Computed values

Co$_4$YLu (space group F$\bar{4}$3m) was studied in r²SCAN, where its V/N equals 15.0 Å³ per atom.
ZnSiAsP (space group I2$_1$2$_1$2$_1$) was studied in strained cells' stresses (r2SCAN), where its longitudinal modulus C$_L$ as entered in AMSET equals 157 GPa.
Within r2SCAN+rVV10, nitryl fluoride (NO$_2$F) (space group Cc) is found to have a V/N of 12.6 Å³ per atom.
LuNa$_2$O$_2$ (space group P$\bar{3}$m1) was studied in r2SCAN+rVV10, where its G-modulus equals 24 GPa and its modulus of elasticity equals 62 GPa.